We ran r2SCAN meta-GGA on AlB12C2 (#8) and found that its atomic volume is 7.7 Å^3/atom. We ran r2SCAN meta-GGA on CaLaPt2Si2 (P-3m1) and found that its atomic volume is 21.7 Å^3/atom. When Cr2SeS3 (P3m1) is calculated with r²SCAN+rVV10, the atomic volume is 17.8 Å^3/atom. We ran r2SCAN meta-GGA on ScHfCu10 (#47) and found that its atomic volume is 13.6 Å^3/atom.